Simulation summary

| formula | space group | case | theory | remark | result |
|---|---|---|---|---|---|
| single Pb atom on suspended monolayer h-BN with a six-atom nanopore (one ring missing), 6 rim atoms each saturated by one H | - | - | r2SCAN+rVV10 | this method missed its lab check | maximum binding energy over all sites, relative to the free atom (positive = bound) 0.64 eV; E_TS − E_free atom for penetration through the sheet 0.68 eV; energy relative to bulk Pb at its deepest site 2.46 eV; relative energy of the pass-through transition state (zero: Pb atom in its bulk) 3.78 eV; relative energy of the deepest site (zero: adatom on pristine sheet) -0.11 eV; transition-state energy for passing through the sheet, relative to an adatom on the pristine sheet 1.21 eV |
| gas-phase reaction SiBr2 → SiBr + Br | - | - | ωB97M(2)//PBE0-D3(BJ) | - | reaction enthalpy for bond cleavage at 298 K 363.2 kJ/mol |
| Mo (molybdenum) | Im-3m, No. 229 | free-standing (110) nanofilm (thickness 1.78 nm), 8-atomic-layer slab, ordered F adsorption on the top side at a coverage of 7.1 × 10¹⁴ atoms/cm² | r²SCAN | - | z(F) − z(highest film atom) 1.54 Å; smallest F adatom–Mo nearest-neighbour separation 2.10 Å |
| the gas-phase reaction GaPhCl2 → GaCl2 + Ph | - | - | PBE0-D3(BJ) | not checked against measurements | reaction enthalpy for bond cleavage at 298 K 346.8 kJ/mol; ΔS_rxn at 298 K and 1 bar 186 J/(mol K) |
| Pca2_1 HfO2:Si with 3.12% Si on the cation sublattice and 1.56% uncompensated O vacancies on the O sublattice | - | fully relaxed, single Hf31SiO63 SQS | r2SCAN+rVV10 | not checked against measurements | mean strain-clamped static permittivity, electronic plus ionic 21.5; orientationally averaged ε_∞ 4.87; static dielectric tensor component ε_11 at fixed strain, with 1 along the long axis a 18.9; ε_22(0), electronic plus ionic, at fixed strain 23.5; ε_c at fixed strain (static, polar axis) 22.0 |
| amorphous In-Ga-Zn-O (In:Ga:Zn = 3:1:2) | - | O atom (bonded to 2 In and 1 Zn; 3.48 Å from the defect) at an O vacancy (charge 0; the missing O was bonded to 1 In and 3 Zn; nearest metals In at 1.7 Å, Zn at 2.0 Å, Zn at 2.3 Å, Zn at 2.5 Å and Zn at 3.4 Å) | r²SCAN | such values missed their lab check; a learned potential made the glass; it may ionize in a larger cell | NQCC C_Q for ¹⁷O 5.64 MHz; EFG asymmetry parameter η 0.24 |
| diamond cubic Si | Fd-3m | interstitial Sc, charge 0, spin 3/2, about Td symmetry, nucleus: Sc with 10 Si at 2.50 to 2.79 Å, part of the defect and with the most spin | HSE06 | transition-metal guests' couplings missed their lab check; the ground state is unsure; sensitive to the k-mesh; the orbital term is left out, and may be large | smallest-magnitude principal value of the ⁴⁵Sc hyperfine tensor -13.0 MHz; middle-magnitude principal ⁴⁵Sc HFCC -13.0 MHz; ⁴⁵Sc A-tensor principal component of largest magnitude -13.0 MHz; core-polarisation contribution to A_iso(⁴⁵Sc) -29.0 MHz |
| amorphous In-Ga-Zn-O (In:Ga:Zn = 2:1:2) | - | O atom (bonded to 2 In, 1 Ga and 1 Zn at 1.88 to 2.23 Å), melt-quench model no. 1, without defects | LAK on r2SCAN geometries | such values missed their lab check; a learned potential made the glass; the sign means little, as η is near 1 | NQCC C_Q for ¹⁷O -2.76 MHz |
| gas-phase formation of TiF3I and HF from TiF4 and HI by protonolysis | - | - | PBE0-D3(BJ)//ωB97X-D3(BJ) | the same calculation in ωB97M-V missed its lab check on activation energies | ΔH‡ (298 K, singlet path, vs. separated reactants) 56.1 kJ/mol |
| beta-Ga2O3 | C2/m | interstitial C, charge +4, Cs symmetry, local vibrational mode: the 4th highest of 4 found about its light atoms | r²SCAN | its lab check passed, but had no case like this; further local modes may be missing; may lie within the host's longitudinal optical band | harmonic wavenumber ν̃ 852 cm⁻¹; harmonic frequency with ¹³C substituted for ¹²C at the defect C atom 829 cm⁻¹ |
| amorphous In-Ga-Zn-O (In:Ga:Zn = 4:1:1) | - | In atom (bonded to 5 O at 2.07 to 2.17 Å), melt-quench model no. 1, without defects | r2SCAN with semicore states | such values missed their lab check, which had only other elements; a learned potential made the glass | ¹¹⁵In nuclear quadrupole coupling constant (C_Q) 100 MHz |
| gaseous GeH2(OMe)2 | - | name: dimethoxygermane | ωB97M-V//ωB97X-D3(BJ) | - | O 2p contribution to the hole orbital after ionisation without geometry relaxation 77 %; H 1s contribution to the hole orbital after ionisation without geometry relaxation 15 %; C 2p contribution to the hole orbital after ionisation without geometry relaxation 6 %; root-mean-square radius of the orbital emptied on vertical ionisation 1.9 Å |